According to LAK on r2SCAN geometries, an O atom (bonded to 3 Ga; 3.78 Å from the defect) at an O vacancy holding one H (charge -1; as H on metal; the missing O was bonded to 1 In and 2 Ga; nearest metals Ga at 1.8 Å, Ga at 2.0 Å, In at 2.5 Å, Zn at 3.3 Å and Ga at 3.4 Å) in amorphous In-Ga-Zn-O (In:Ga:Zn = 1:4:1) (remark: such values missed their lab check; a learned potential made the glass; it may ionize in a larger cell; metals trap two of the electrons, and in HSE06 such forms are almost never as stable as charge +1) has a ¹⁷O QCC (C_Q) of 4.68 MHz. According to DD-r2SCAN, Mg at the Si position complexed with F in an interstitial position in 4H-silicon carbide (at a cubic (k) Si lattice site, total spin moment 2 μB in the +1 charge state and 1 μB in the 0 charge state) (remark: the spin is unsure; such values missed their lab check) has a vertical emission energy for radiative electron capture at charge state +1 of 2.39 eV, an E_opt (vertical), electron photoionization to the conduction band from charge 0 of 3.23 eV, a vertical emission energy for radiative capture of a hole by the defect in charge state 0 of 0.27 eV and a vertical photoionization energy for hole emission from charge state +1 of 1.12 eV.